crystal & case & functional & remark & result \\
\hline
N on O's site near the interface of amorphous Al2O3 on amorphous InGaZn4O7 & 2.2 Å into the amorphous InGaZn4O7 from interface 1, at a site bonded to 4 Zn & r2SCAN meta-GGA & one site in one model; the glass itself may hold the carrier; includes a wider rearrangement of the stack; the same calculation in HSE06 missed its lab check & +5/+4 CTL referenced to the VBM of amorphous InGaZn₄O₇ 0.26 eV; +4/0 CTL referenced to the VBM of amorphous InGaZn₄O₇ 0.40 eV \\
In-on-Hf substitutional defect near the amorphous HfO₂/amorphous InGaZn₄O₇ heterointerface & 0.6 Å from interface 2 in a-HfO₂, coordinated by 7 O & TASK & one site in one model; a metastable level in HSE06; involves a charge at which the stack's own anions bond to each other; not converged with the cell's size; the same calculation in HSE06 missed its lab check & +1/0 CTL referenced to the VBM of amorphous InGaZn₄O₇ 0.60 eV \\